Calculated properties

Compound; Case; Functional; Bader charge of the Pt atom (defect charge +2) [e]; Bader charge of the Pt atom (defect charge +1) [e]; Bader charge of the Pt atom (defect charge 0) [e]
4H-silicon carbide; Pt dopant on a C site (Pt(C)), on the 2a site with 4 Si neighbours at a mean 1.89 Å; r2SCAN; -1.71; -1.91; -1.89